rhombohedral RbNdSe$_{2}$(10$\bar{1}$4)/rhombohedral Al$_{2}$O$_{3}$(11$\bar{2}$3) heterostructure; r²SCAN+rVV10 with HSE06 band edges (remark: 4f levels left out); valence band step from Al$_{2}$O$_{3}$ to RbNdSe$_{2}$ 2.32 eV; conduction band step from Al$_{2}$O$_{3}$ to RbNdSe$_{2}$ -3.37 eV
rhombohedral RbLuSe$_{2}$(0001)/rhombohedral RbHoSe$_{2}$(0001) heterostructure, lattice match 2; r²SCAN+rVV10 with HSE06 band edges (remark: 4f levels left out); valence band step from RbHoSe$_{2}$ to RbLuSe$_{2}$ 0.0987 eV; conduction band step from RbHoSe$_{2}$ to RbLuSe$_{2}$ 0.189 eV
tetragonal SnF$_{4}$(001)/cubic InP(110) heterostructure, lattice match 2; r²SCAN+rVV10 with HSE06 band edges; valence band step from InP to SnF$_{4}$ -5.28 eV; conduction band step from InP to SnF$_{4}$ -1.12 eV
cubic SrTiO$_{3}$(100)/rhombohedral CdCN$_{2}$(01$\bar{1}$2) heterostructure; r²SCAN+rVV10 with HSE06 band edges; valence band step from CdCN$_{2}$ to SrTiO$_{3}$ -0.648 eV; conduction band step from CdCN$_{2}$ to SrTiO$_{3}$ -0.910 eV
B1 MgO(100)/4H SiC(10$\bar{1}$0) heterostructure; r²SCAN+rVV10 with HSE06 band edges; valence band step from SiC to MgO -1.83 eV; conduction band step from SiC to MgO 1.72 eV
γ-Li$_{3}$PO$_{4}$(101)/rhombohedral LiRhO$_{2}$(10$\bar{1}$4) heterostructure; r²SCAN+rVV10 with HSE06 band edges; valence band step from LiRhO$_{2}$ to Li$_{3}$PO$_{4}$ -2.78 eV; conduction band step from LiRhO$_{2}$ to Li$_{3}$PO$_{4}$ 1.80 eV
orthorhombic Ag$_{2}$GeO$_{3}$(011)/tetragonal CdZnTe$_{2}$(100) [zincblende (110)] heterostructure; r²SCAN+rVV10 with HSE06 band edges; valence band step from CdZnTe$_{2}$ to Ag$_{2}$GeO$_{3}$ -0.751 eV; conduction band step from CdZnTe$_{2}$ to Ag$_{2}$GeO$_{3}$ -1.04 eV
Pnma LaBO3(101) on F-43m BeS(110); r²SCAN+rVV10 with HSE06 band edges; valence band step from BeS to LaBO$_{3}$ -0.754 eV; conduction band step from BeS to LaBO$_{3}$ 1.90 eV
cubic BaF$_{2}$(111)/rhombohedral CdCl$_{2}$(0001) heterostructure, lattice match 2; r²SCAN+rVV10 with HSE06 band edges; valence band step from CdCl$_{2}$ to BaF$_{2}$ 0.0474 eV; conduction band step from CdCl$_{2}$ to BaF$_{2}$ 4.02 eV
cubic NaCl(100)/orthorhombic ZnCl$_{2}$(010) heterostructure; r²SCAN+rVV10 with HSE06 band edges; valence band step from ZnCl$_{2}$ to NaCl -0.236 eV; conduction band step from ZnCl$_{2}$ to NaCl 0.882 eV
tetragonal Ba$_{2}$ZrO$_{4}$(001)/cubic ZrOS(100) heterostructure; r²SCAN+rVV10 with HSE06 band edges; valence band step from ZrOS to Ba$_{2}$ZrO$_{4}$ -1.33 eV; conduction band step from ZrOS to Ba$_{2}$ZrO$_{4}$ -0.203 eV
cubic SrF$_{2}$(110)/orthorhombic SrHfO$_{3}$(001) heterostructure; r²SCAN+rVV10 with HSE06 band edges; valence band step from SrHfO$_{3}$ to SrF$_{2}$ -4.77 eV; conduction band step from SrHfO$_{3}$ to SrF$_{2}$ -1.44 eV
trigonal SnS$_{2}$(0001)/cubic HfO$_{2}$(111) heterostructure, lattice match 2; r²SCAN+rVV10 with HSE06 band edges; valence band step from HfO$_{2}$ to SnS$_{2}$ 0.599 eV; conduction band step from HfO$_{2}$ to SnS$_{2}$ -2.55 eV
cubic BaSe(100)/rhombohedral Y$_{6}$WO$_{12}$(01$\bar{1}$2) heterostructure, lattice match 2; r²SCAN+rVV10 with HSE06 band edges; valence band step from Y$_{6}$WO$_{12}$ to BaSe 1.99 eV; conduction band step from Y$_{6}$WO$_{12}$ to BaSe 0.237 eV
tetragonal PbClF(001)/tetragonal PrOCl(001) heterostructure; r²SCAN+rVV10 with HSE06 band edges (remark: 4f levels left out); valence band step from PrOCl to PbClF -0.534 eV; conduction band step from PrOCl to PbClF -2.14 eV
cubic BaTe(100)/tetragonal Ba$_{4}$As$_{2}$O(001) heterostructure, lattice match 2; r²SCAN+rVV10 with HSE06 band edges; valence band step from Ba$_{4}$As$_{2}$O to BaTe -0.885 eV; conduction band step from Ba$_{4}$As$_{2}$O to BaTe 0.0258 eV